DFT results

According to BEEF-vdW on rev-vdW-DF2 geometries, an ordered monolayer of the thiol C11H25NS (R-SH → RS* + ½ H2, R = 11-aminoundecyl) on (111) face of bare nickel (packing density 4.81 molecules/nm², 1 per supercell) (remark: not checked against measurements) has a reaction energy per molecule (from the uncoated surface and the gas, negative if favourable) of -1.86 eV and a work function of the uncoated surface of 5.28 eV.
According to ωB97M-V//ωB97X-D3(BJ), the gas-phase dissociative electron attachment e⁻ + Cu(nacnac)(NCMe) → Cu(NCMe)⁻ (as loosely held pieces) + nacnac (NCMe: acetonitrile, nacnac: N,N'-dimethyl-2,4-pentanediiminato) (remark: not checked against measurements) has a thermochemical threshold energy at 0 K of 2.79 eV.